Calculated properties

Ti7NiC5 in No. 63 by DFT-r2SCAN => mean Bader charge (Ti) 1.62 e, mean Bader charge (Ni) -1.76 e, mean Bader charge (C) -1.91 e
Ta4C3 in R3m by DFT-r2SCAN => mean Bader charge (Ta) 1.48 e, mean Bader charge (C) -1.97 e
NiPdO in No. 123 by DFT-r2SCAN => mean Bader charge (Ni) 0.97 e, mean Bader charge (Pd) 0.15 e, mean Bader charge (O) -1.11 e
Y2MnCo2 in No. 71 by DFT-r2SCAN => mean Bader charge (Y) 1.48 e, mean Bader charge (Mn) -0.27 e, mean Bader charge (Co) -1.34 e